First-principles data

r²SCAN+rVV10 gives the (100) surface plane of ordered NaGa$_{0.5}$Al$_{0.5}$Te$_{2}$ (I-42m, #121) a surface energy per unit area of 0.3 J m-2.
r²SCAN gives the (11-21) surface of Ba3TiSnS7 (P63) a surface energy per unit area of 0.5 J m-2.
r²SCAN gives the (013) surface of K2MgH4 (Pnma) a surface energy per unit area of 0.2 J m-2.
r²SCAN predicts that the (11-21) surface of Mg2CuZn3 (P63/mmc) has a surface energy per unit area of 1.3 J m-2.
r²SCAN predicts that InAu7CuNb(100) (Cm) has a surface energy per unit area of 1.2 J m-2.
r²SCAN+rVV10 predicts that the (130) surface of BiSbS4 (Cmc21) has a surface energy per unit area of 0.4 J m-2.
r²SCAN predicts that the (110) surface of CaB4O7 (Pmn21) has a surface energy per unit area of 1.0 J m-2.
r²SCAN predicts that the (100) surface plane of CaLa$_{2}$ZrO$_{6}$ (P2$_{1}$, #4) has a surface energy per unit area of 1.2 J m-2.